Calculated properties

When CdHgTe₂ in #156 (under 4 GPa) is calculated with DFT (PBE), the volume is 33.7 Å³/atom.